First-principles data

| formula | space group | system | functional | result |
|---|---|---|---|---|
| B2 LiMg | - | - | DFT-LDA | compression modulus 29 GPa |
| L12 Pt3Mn | Pm-3m | (111) surface, 6.8 Å film | MACE-MPA-0 (machine-learned potential) | surface energy γ 1.6 J/m2 |
| (10$\bar{1}$0)-oriented trigonal indium gallium arsenide InGa$_{5}$As$_{6}$ surface | P31m, #157 | 12.1 Å film | DFT (PBEsol) | surface energy γ 0.6 J/m2 |
| In$_{6}$Se$_{3}$Te$_{2}$S | - | freestanding sheet | DFT (PBEsol) | in-plane ⟨Y$_{2D}$⟩ 47.76 N/m |